First-principles data

formula; system; theory; remark; result
reaction NH3 + Si(OH)3(OAl(OH)2(H2O)) → Si(OH)4 + Al(OH)2(NH2)(H2O) in aqueous solution; 1 M undissociated species in pure water, implicit solvent only; DLPNO-CCSD(T)/CBS//B3LYP-D4 plus ωB97M-V/SMD solvation; checked against only a few measurements; change in Gibbs energy on reaction at 25 °C -8.2 kJ/mol
solution-phase reaction CH3C(O)OOH + SiF3(CH3) → CH3COOH + SiF3(OCH3) (solvent: water); 1 M undissociated species in pure water, implicit solvent only; ωB97M-V/SMD//B3LYP-D4; checked against only a few measurements; "change in Gibbs energy on reaction at 25 °C -309.8 kJ/mol; electronic energy of reaction -319.3 kJ/mol"
the aqueous reaction HF + SiF3(SnH3) → SiF4 + SnH4; undissociated molecules at 1 mol/L in pure water, no explicit solvent; ωB97M-V/C-PCM//B3LYP-D4; checked against only a few measurements; change in Gibbs energy on reaction at 25 °C -114.9 kJ/mol
reaction NH3 + Ti(OH)3(OTi(OH)3) → Ti(OH)3(NH2) + Ti(OH)4 in aqueous solution; 1 M undissociated species in pure water, implicit solvent only; DLPNO-CCSD(T)/CBS//B3LYP-D4 plus ωB97M-V/SMD solvation; checked against only a few measurements; change in Gibbs energy on reaction at 25 °C 6.1 kJ/mol